compound, system, functional, remark, energy barrier for P interstitial or interstitialcy migration along [-101] [eV], energy barrier for P interstitial or interstitialcy migration along [1-21] [eV]
P diffusion along the coincidence interface of Cu(111) with Ta-terminated WC-type TaN(0001), "matched at 4:3 surface cells, rotated by 30°, TaN strained by -0.6% and -0.6%", RPBE, the same calculation in r2SCAN missed its lab check; an idealized interface; may depend on the cell's width, 0.86, 0.86